crystal, symmetry, case, method, remark, result
ZnCd2MgS4, Pm, -1.2% isotropic strain within the (001) plane, GGA-PBEsol, -, calculated electronic band gap 1.7 eV
Bi2NiAu, P-3m1, -, GGA-PBE, -, calculated electronic band gap 0.0 eV
PbAs2O6, P-31m, -, GGA-PBEsol, -, cell volume per atom 13 Å3/atom
FeLa3O6, P3m1, lattice fixed to that of La3LuO6, GGA-PBE, -, total magnetic moment per atom 0.5 μ_B/atom
KO3Br, R3m, "uniaxial ε_[1-100] = +2.4%, ε_⊥ = 0", GGA-PBEsol, -, calculated electronic band gap 3.8 eV
Zn2Mg2Si4P3N5, P1, uniaxial strain ε = -1% along [100], GGA-PBE, -, hole effective mass (harmonic mean over directions) 1.612 m_0; strain energy E_s 1.044 meV atom⁻¹; uniaxial stress (tension positive) -2.409 GPa
LiNaH2, P4/mmm, -, PBE+D3(BJ), without LO-TO splitting, highest optical phonon frequency at Γ 1080 cm^-1
LuTaO4 (lutetium tantalate), P21, -, GGA-PBEsol, -, isotropic shear modulus μ (Hill approximation) 92.00 GPa; Hill Young's modulus E_H 235.8 GPa; ν (Hill average) 0.281; v_L (polycrystal) 5.461 km s⁻¹; transverse elastic wave velocity in the polycrystal 3.012 km s⁻¹
PdPt3GeSi3, Pm, -1.5% isotropic strain within the (100) plane, GGA-PBE, -, lattice parameter a 5.780 angstrom; b-axis length 3.566 angstrom; length of lattice vector c 6.008 angstrom; density ρ 11.38 g cm⁻³; mean nearest-neighbour distance 2.462 angstrom; shortest Ge–neighbor distance in the first coordination shell 2.516 angstrom
Al3GaInN5, R3m, -2% isotropic strain within the (0001) plane, GGA-PBE, -, out-of-plane strain ε_⊥ for the (0001) orientation 0.827 %
NbHf5C6, C2/m, -, r²SCAN, -, shortest C–neighbor distance in the first coordination shell 2.268 angstrom; longest C–X distance (X = first-shell neighbor) 2.332 angstrom
ZrAl2MgO6, R32, -, LDA, -, electron effective mass m* 0.65 m_0